Calculated properties

additional Ar atom in a-Ta36Si14N50, mean over cells, most stable site half filled in equilibrium with ideal Ar gas by PBEsol on rescaled r2SCAN geometries (remark: not checked against measurements; the glass itself settled at a site, which makes this unsure; a most stable site has a host atom moved to another place, and a lower one may have been missed; a learned potential made the glass) -> gas pressure at 25 °C as log₁₀(p/bar) 46.5, gas pressure at 100 °C as log₁₀(p/bar) 38.5, gas pressure at 400 °C as log₁₀(p/bar) 24.3
an extra He atom in amorphous Ti35Si22N43, mean over cells, most stable site half filled in equilibrium with ideal He gas by PBEsol on rescaled r2SCAN geometries (remark: not checked against measurements; the glass itself settled at a site, which makes this unsure; a most stable site has a host atom moved to another place, and a lower one may have been missed; leaves out a cell whose lowest site has an imaginary mode; a learned potential made the glass) -> gas pressure at 25 °C as log₁₀(p/bar) 14.9, gas pressure at 100 °C as log₁₀(p/bar) 13.0, gas pressure at 400 °C as log₁₀(p/bar) 9.8
an extra Ar atom in amorphous Ti37Al27C36, mean over cells, most stable site half filled in equilibrium with ideal Ar gas by RPBE on rescaled r2SCAN geometries (remark: not checked against measurements; a site's energy may be too low, if the glass itself settled; a most stable site has a host atom moved to another place, and a lower one may have been missed; the glass itself settled at a site, which makes this unsure; a learned potential made the glass) -> gas pressure at 25 °C as log₁₀(p/bar) 72.7, gas pressure at 100 °C as log₁₀(p/bar) 59.4, gas pressure at 400 °C as log₁₀(p/bar) 35.8